Computed values

Formula; Symmetry; System; Theory; Volume [Å³/atom]
cubic CsGeBr3; Pm-3m; -; DFT-PBEsol; 33
CoCuAl5; Cm; +1.2% uniaxial strain along [010]; DFT-r2SCAN; 14
Ca3PbF8; Cmmm, orthorhombic; biaxially strained by +3% in the (001) plane; PET-MAD-S 1.6 (machine-learned potential); 15
delafossite PdCoO2; -; -; DFT-r2SCAN; 10